DFT results

Within r2SCAN+rVV10, Sr5Mg2Sb5F [Cmcm] is found to have a C11 of 84.8 GPa, a C12 of 23.4 GPa, a C13 of 27.9 GPa, a C22 of 62.2 GPa, a C23 of 25.6 GPa and a C33 of 69.7 GPa.
HfTaCr [Imma] was studied in DFT (r2SCAN), where its ρ × λ (worst axis) equals 14.0 ×10⁻¹⁶ Ω m².